Computed values

Task: estimate the r2SCAN+rVV10 result for orthorhombic Au7 P6 in Ibam (no spin).
Answer: mass per unit volume 10.42 g cm⁻³, cohesive energy per atom 3.82 eV atom⁻¹ and Fermi-level density of states 0.288 per eV per atom

Task: estimate the DFT-r2SCAN result for Ca2Sc2O5 in P-1.
Answer: mass per unit volume 3.43 g cm⁻³, energy relative to competing phases 83 meV per atom and cohesive energy per atom 6.44 eV atom⁻¹

Q: What does r2SCAN+rVV10 give for monoclinic Cu2 Hf1 Mn1 S4 in P2₁/m?
A: The mass per unit volume is 5.45 g cm⁻³, the energy relative to competing phases is 39 meV per atom and the cohesive energy per atom is 4.84 eV atom⁻¹.

Q: What does r2SCAN+rVV10 give for ZnGa(CN2)N in P-421m?
A: The mass per unit volume is 4.33 g cm⁻³, the energy relative to competing phases is 24 meV per atom and the cohesive energy per atom is 4.79 eV atom⁻¹.

Task: estimate the DFT-r2SCAN result for Pa2AsS in R-3m.
Answer: mass per unit volume 10.53 g cm⁻³, energy relative to competing phases -6 meV per atom, cohesive energy per atom 6.12 eV atom⁻¹ and Fermi-level density of states 1.31 per eV per atom

Q: What does r2SCAN+rVV10 give for tetragonal Cu2 O4 Sn1 Zn1 in I4̄2m?
A: The mass per unit volume is 6.69 g cm⁻³, the energy relative to competing phases is 345 meV per atom, the cohesive energy per atom is 4.11 eV atom⁻¹ and the Fermi-level density of states is 0.24 per eV per atom.

Q: What does DFT-r2SCAN give for monoclinic Ca1 Mn1 P2 Zn1 in P2₁/c?
A: The mass per unit volume is 3.85 g cm⁻³ and the cohesive energy per atom is 3.63 eV atom⁻¹.

Task: estimate the r2SCAN+U result for MnFeO3 in P-1.
Answer: mass per unit volume 5.17 g cm⁻³ and energy relative to competing phases 24 meV per atom
Experiment gives MnFeO3 (bixbyite, Ia-3) a density of 5.032 g/cm³ (X-ray).

Task: estimate the DFT-r2SCAN result for cubic Ba1 Cl8 Cs6 in Fm3̄m.
Answer: mass per unit volume 2.96 g cm⁻³, energy relative to competing phases 21 meV per atom and cohesive energy per atom 3.47 eV atom⁻¹

Q: What does DFT-r2SCAN give for monoclinic La1 N6 Nb1 Ta2 in P2₁/c?
A: The mass per unit volume is 8.60 g cm⁻³, the energy relative to competing phases is 1 meV per atom and the cohesive energy per atom is 6.85 eV atom⁻¹.

Q: What does r2SCAN+U give for SrMnWO6 in Pna21?
A: The mass per unit volume is 6.47 g cm⁻³ and the energy relative to competing phases is 58 meV per atom.

Task: estimate the DFT-r2SCAN result for ScTiPt2 in P-1.
Answer: mass per unit volume 11.65 g cm⁻³, energy relative to competing phases 3 meV per atom, cohesive energy per atom 6.19 eV atom⁻¹ and Fermi-level density of states 0.41 per eV per atom

Q: What does r2SCAN+rVV10 give for orthorhombic Ag1 Au1 Ru2 Se5 in Pca2₁?
A: The mass per unit volume is 8.99 g cm⁻³, the energy relative to competing phases is 83 meV per atom, the cohesive energy per atom is 4.08 eV atom⁻¹ and the Fermi-level density of states is 0.16 per eV per atom.

Task: estimate the r2SCAN+rVV10 result for Bi2Sb3P3 in R3m.
Answer: mass per unit volume 6.93 g cm⁻³, energy relative to competing phases 93 meV per atom, cohesive energy per atom 2.93 eV atom⁻¹ and Fermi-level density of states 0.07 per eV per atom

Task: estimate the DFT-r2SCAN result for monoclinic Ca3 Mo1 O5 in P2₁/c.
Answer: mass per unit volume 4.08 g cm⁻³, energy relative to competing phases 143 meV per atom and cohesive energy per atom 5.66 eV atom⁻¹

Q: What does r2SCAN+rVV10 give for HgReO3 in Pmmm?
A: The mass per unit volume is 9.89 g cm⁻³, the energy relative to competing phases is 170 meV per atom, the cohesive energy per atom is 4.71 eV atom⁻¹ and the Fermi-level density of states is 0.36 per eV per atom.

Task: estimate the DFT-r2SCAN result for Sr5P2O2 in P4/nmm.
Answer: mass per unit volume 3.95 g cm⁻³, energy relative to competing phases 57 meV per atom and cohesive energy per atom 4.37 eV atom⁻¹

Task: estimate the r2SCAN+rVV10 result for trigonal Co3 Mn1 Ta4 Te8 in P3m1.
Answer: mass per unit volume 8.48 g cm⁻³, energy relative to competing phases 77 meV per atom, cohesive energy per atom 4.83 eV atom⁻¹ and Fermi-level density of states 0.21 per eV per atom

Task: estimate the DFT-r2SCAN result for triclinic B3 N1 O6 in P1.
Answer: mass per unit volume 1.36 g cm⁻³, energy relative to competing phases 70 meV per atom and cohesive energy per atom 5.92 eV atom⁻¹

Q: What does r2SCAN+U give for NiFe2SiO6 in P21/c?
A: The mass per unit volume is 4.67 g cm⁻³ and the energy relative to competing phases is 55 meV per atom.

Task: estimate the r2SCAN+rVV10 result for cubic Ca1 H48 K16 Li1 Mn6 V8 in Fm3̄m.
Answer: mass per unit volume 2.49 g cm⁻³, energy relative to competing phases 48 meV per atom, cohesive energy per atom 2.64 eV atom⁻¹ and Fermi-level density of states 0.20 per eV per atom

Q: What does DFT-r2SCAN give for monoclinic F1 O4 Sr2 V1 in P2₁/c?
A: The mass per unit volume is 4.00 g cm⁻³, the energy relative to competing phases is 84 meV per atom and the cohesive energy per atom is 5.83 eV atom⁻¹.

Q: What does r2SCAN+rVV10 give for triclinic La2 Te5 V1 in P1?
A: The mass per unit volume is 6.69 g cm⁻³, the energy relative to competing phases is 30 meV per atom, the cohesive energy per atom is 4.60 eV atom⁻¹ and the Fermi-level density of states is 0.17 per eV per atom.

Task: estimate the DFT-r2SCAN result for SrBeScBO5 in Cm.
Answer: mass per unit volume 4.19 g cm⁻³ and cohesive energy per atom 6.41 eV atom⁻¹